Calculated properties

When the (100) surface of ordered In0.4Al0.6As (Imm2, No. 44) (6.2 Å thick layer) is calculated with MS2, the ionization potential is 5.4 eV.
When a (110) film of HfSnS4 (about 8 Å thick ({100} on the underlying cubic axes), with O for the outermost S) is calculated with HSE06@PBE, the ionization potential is 6.5 eV.
We ran DFT (LDA) on the (11-20) surface of GaAlNAs (P3m1) (3.5 Å film) and found that its ionization potential is 5.4 eV.
We ran DFT-PBE on the (100) surface of ordered GaP0.5Sb0.5 (Pmn21, No. 31) (8.3 Å thick layer) and found that its ionization potential is 5.1 eV.
When the (110) surface of aluminium arsenide (AlAs) (6.1 Å thick layer) is calculated with DFT-PBE, the ionization potential is 5.4 eV. Experiment gives AlAs (F-43m) an ionisation energy of 6 eV.
We ran rev-vdW-DF2 on a sheet of GeSb2Se2Te2 (R3m) (1 layer) (remark: doubtful) and found that its ionization potential is 4.6 eV.
When a two-dimensional crystal of Sn2SeSO8 is calculated with PBE0@PBE (remark: doubtful), the ionization potential is 9.0 eV.
We ran r²SCAN+rVV10 on the (010) surface of VTaO5 (P21/m, No. 11) (7.5 Å thick layer) and found that its ionization potential is 6.9 eV.
When the (001) surface of γ-tin difluoride (P41212, No. 92) (6.1 Å thick layer) is calculated with DFT-PBEsol, the ionization potential is 5.6 eV.
When the (11-20) surface of AlInCdO4 (R3m, No. 160) (6.6 Å thick layer) is calculated with DFT-PBEsol, the ionization potential is 6.1 eV.
We ran DFT (LDA) on the (11-20) surface of Al2InN3 (P3m1, No. 156) (4.9 Å thick layer) and found that its ionization potential is 5.2 eV.
When the (100) surface of cesium strontium bromide (CsSrBr3) (Pnma, No. 62) (8.4 Å thick layer) is calculated with HSE06@PBE, the ionization potential is 7.4 eV.